PBEsol on HSE06 geometries gives Ba_Hf–Nb_Hf in baddeleyite-type hafnium oxide (charge 0, spin 1/2, about C1 symmetry, nucleus: O with 1 O at 2.04 Å and 4 Hf at 2.13 to 2.77 Å, with the most spin) (remark: this charge is never the stable one) an isotropic ¹⁷O hyperfine coupling a of -60.5 MHz, an axial ¹⁷O hyperfine coupling b (A∥ = a + 2b) of -76.3 MHz, a quadrupole coupling eQVzz/h of ¹⁷O of -6.17 MHz and a net spin on the atom (in its Voronoi cell) of 0.476 electrons.